First-principles data

Crystal & Space group & System & Method & Remark & Result \\
\hline
GeSb2Te4 & - & isolated sheet, +1% biaxial strain in its plane & DFT (PBE) & - & average nearest-neighbor distance 2.992 Å; thickness excluding van der Waals radii 11.03 Å; shortest Ge–neighbor distance in the first coordination shell 2.844 Å; longest Ge–X distance (X = first-shell neighbor) 2.844 Å \\
cubic Ag2O & - & +2.4% shear strain between [001] and [110] & DFT (PBEsol) & - & average nearest-neighbor distance 2.038 Å; shortest Ag–neighbor distance in the first coordination shell 2.037 Å; longest Ag–X distance (X = first-shell neighbor) 2.040 Å \\
Ti2CoPtSi2 & P21/m & +3.6% uniaxial strain along [100], other dimensions held & DFT (PBEsol) & - & average nearest-neighbor distance 2.406 Å; shortest Si–neighbor distance in the first coordination shell 2.252 Å; longest Si–X distance (X = first-shell neighbor) 2.756 Å \\
orthorhombic ordered Sn0.5Si0.5O2 & Cmmm, orthorhombic & +3% biaxial strain in the (010) plane, other dimensions held & DFT (PBE) & - & average nearest-neighbor distance 1.908 Å; shortest Si–neighbor distance in the first coordination shell 1.843 Å; longest Si–X distance (X = first-shell neighbor) 1.916 Å \\
HfMoTe4 & - & isolated sheet, +0.8% biaxial strain in its plane & DFT (r2SCAN) & doubtful: the cells may differ in a second way, such as a distortion that only some of them made, so their differences needn't come from the stated change & average nearest-neighbor distance 2.792 Å; thickness excluding van der Waals radii 3.688 Å; shortest Hf–neighbor distance in the first coordination shell 2.854 Å; longest Hf–X distance (X = first-shell neighbor) 2.893 Å \\
monoclinic ordered Zr0.25Ti0.75O2 & Cm, monoclinic & +3% biaxial strain in the (010) plane, other dimensions held & DFT (PBEsol) & - & average nearest-neighbor distance 1.929 Å; shortest Ti–neighbor distance in the first coordination shell 1.837 Å; longest Ti–X distance (X = first-shell neighbor) 2.260 Å \\
AlFeP2S6 & - & isolated sheet, +2.4% uniaxial strain along a shortest lattice vector, other dimensions held & DFT (PBEsol) & - & average nearest-neighbor distance 2.150 Å; thickness excluding van der Waals radii 2.989 Å; shortest Fe–neighbor distance in the first coordination shell 2.451 Å; longest Fe–X distance (X = first-shell neighbor) 2.484 Å \\
trigonal NNb2 & P-31m, trigonal & on the lattice of V2N & DFT (PBEsol) & - & average nearest-neighbor distance 1.974 Å; average Nb-site bond length (3 nearest neighbors) 1.979 Å \\
Mg2GeSiO6 & Cc & +2.4% biaxial strain in the (010) plane, other dimensions held & DFT (PBEsol) & - & average nearest-neighbor distance 1.766 Å; shortest Mg–neighbor distance in the first coordination shell 2.033 Å; longest Mg–X distance (X = first-shell neighbor) 2.564 Å \\
Pb2ZrSnO6 & P4/mmm & on the lattice of Pb2RuSnO6 & DFT (PBEsol) & - & average nearest-neighbor distance 2.154 Å; average Zr-site bond length (6 nearest neighbors) 2.010 Å \\
MoWTe4 & - & sheet, +1.5% biaxial strain in its plane & DFT-LDA & - & average nearest-neighbor distance 2.705 Å; thickness excluding van der Waals radii 3.566 Å; shortest W–neighbor distance in the first coordination shell 2.707 Å; longest W–X distance (X = first-shell neighbor) 2.710 Å \\
layered double perovskite BaCo2LaO6 & - & +4.5% shear strain between [001] and [110] & DFT (PBE) & - & average nearest-neighbor distance 2.082 Å; shortest Ba–neighbor distance in the first coordination shell 2.770 Å; longest Ba–X distance (X = first-shell neighbor) 2.894 Å \\
tetragonal HfO5W & I4mm, tetragonal & on the lattice of VWO5 & DFT (r2SCAN) & - & average nearest-neighbor distance 1.798 Å; average Hf-site bond length (5 nearest neighbors) 1.901 Å \\
ReNi2Si & Fm-3m & on the lattice of MnNi2Si & DFT (PBEsol) & - & average nearest-neighbor distance 2.438 Å; average Re-site bond length (8 nearest neighbors) 2.438 Å \\
alpha-B & R-3m, rhombohedral & +2.4% shear strain between [1-100] and [0001] & DFT (PBEsol) & - & average nearest-neighbor distance 1.720 Å; shortest B–neighbor distance in the first coordination shell 1.651 Å; longest B–X distance (X = first-shell neighbor) 1.992 Å \\
trigonal ordered Ga0.25Al0.75As & P-3m1, trigonal & -3.6% biaxial strain in the (11-20) plane, other dimensions held & DFT (PBEsol) & - & average nearest-neighbor distance 2.553 Å; shortest As–neighbor distance in the first coordination shell 2.545 Å; longest As–X distance (X = first-shell neighbor) 2.622 Å \\
monoclinic GeNbSi3Ti3 & Pm, monoclinic & +3% shear strain between [010] and [001] & DFT (PBEsol) & - & average nearest-neighbor distance 2.539 Å; shortest Nb–neighbor distance in the first coordination shell 2.548 Å; longest Nb–X distance (X = first-shell neighbor) 2.968 Å \\
tetragonal C3Ta2Zr & I4/mmm, tetragonal & on the lattice of Hf2ZrC3 & DFT (PBEsol) & - & average nearest-neighbor distance 2.277 Å; average Ta-site bond length (6 nearest neighbors) 2.306 Å \\
rhombohedral BaOPbS & R3m, rhombohedral & +2% uniaxial strain along [0001], other dimensions held & DFT (PBE) & - & average nearest-neighbor distance 2.768 Å; shortest Pb–neighbor distance in the first coordination shell 2.882 Å; longest Pb–X distance (X = first-shell neighbor) 2.999 Å \\
HfWO4 & P21/c & +1% uniaxial strain along [010], other dimensions held & DFT-LDA & - & average nearest-neighbor distance 2.003 Å; shortest Hf–neighbor distance in the first coordination shell 2.044 Å; longest Hf–X distance (X = first-shell neighbor) 2.131 Å \\
orthorhombic ordered Sn0.25Ge0.75O2 & Immm, orthorhombic & +2.4% uniaxial strain along [010], other dimensions held & DFT (PBEsol) & - & average nearest-neighbor distance 1.912 Å; shortest O–neighbor distance in the first coordination shell 1.892 Å; longest O–X distance (X = first-shell neighbor) 2.043 Å \\
NiBr2 & R-3m & +2.4% biaxial strain in the (0001) plane, other dimensions held & PBE+D3(BJ) & - & average nearest-neighbor distance 2.555 Å; shortest Ni–neighbor distance in the first coordination shell 2.555 Å; longest Ni–X distance (X = first-shell neighbor) 2.555 Å \\
SnIn2Te4 & - & sheet & DFT (PBEsol) & - & average nearest-neighbor distance 2.954 Å; thickness excluding van der Waals radii 10.56 Å; lattice constant a 4.267 Å; average In-site bond length (6 nearest neighbors) 3.011 Å \\
B2NAs & P-4m2 & -1.5% uniaxial strain along [001], other dimensions held & DFT (PBE) & - & average nearest-neighbor distance 1.779 Å; shortest N–neighbor distance in the first coordination shell 1.713 Å; longest N–X distance (X = first-shell neighbor) 1.713 Å \\
tetragonal GePbSe4Zn & I-4, tetragonal & on the lattice of PbZnSiSe4 & DFT (r2SCAN) & - & average nearest-neighbor distance 2.466 Å; average Ge-site bond length (4 nearest neighbors) 2.370 Å \\
rhombohedral C2Ge3PbSi4 & R3m, rhombohedral & +2.4% biaxial strain in the (0001) plane, other dimensions held & rev-vdW-DF2 & - & average nearest-neighbor distance 2.184 Å; shortest Pb–neighbor distance in the first coordination shell 2.549 Å; longest Pb–X distance (X = first-shell neighbor) 2.549 Å \\
rhombohedral Al4As7Ga3 & R3m, rhombohedral & +1.5% shear strain between [1-100] and [0001] & DFT (PBE) & - & average nearest-neighbor distance 2.480 Å; shortest Al–neighbor distance in the first coordination shell 2.477 Å; longest Al–X distance (X = first-shell neighbor) 2.487 Å \\
ScSbSTe2 & - & sheet & DFT (PBE) & - & average nearest-neighbor distance 2.822 Å; thickness excluding van der Waals radii 6.799 Å; lattice constant a 4.109 Å; average Sc-site bond length (3 nearest neighbors) 2.555 Å \\
InS3Sb & - & isolated sheet & DFT (PBEsol) & - & average nearest-neighbor distance 2.628 Å; thickness excluding van der Waals radii 6.144 Å; lattice constant a 3.844 Å; average In-site bond length (6 nearest neighbors) 2.668 Å \\
rock-salt ClRb & - & on the lattice of KCl & DFT (PBE) & - & average nearest-neighbor distance 3.191 Å; average Rb-site bond length (6 nearest neighbors) 3.191 Å \\
1T-TaSe2 & P-3m1 & -2.25% biaxial strain in the (0001) plane, other dimensions held & PBE+D3(BJ) & - & average nearest-neighbor distance 2.581 Å; shortest Se–neighbor distance in the first coordination shell 2.581 Å; longest Se–X distance (X = first-shell neighbor) 2.581 Å \\
TiSiO4 & Cmmm & +2.4% uniaxial strain along [100], other dimensions held & DFT (PBE) & - & average nearest-neighbor distance 1.859 Å; shortest Si–neighbor distance in the first coordination shell 1.816 Å; longest Si–X distance (X = first-shell neighbor) 1.881 Å \\